We ran PBEsol on the solute Co on the (110) surface of Mo (Im-3m) (unreconstructed, with the step along [1-11], on the vicinal (5 4 -1) surface with terraces 11.5 Å wide, one Co per 8.1 Å of step, with Co attached to the step as an adatom) and found that its height above the unrelaxed step edge is -0.48 Å, its offset from the unrelaxed step edge towards the lower terrace is 2.32 Å and its shortest Co-Mo distance is 2.28 Å.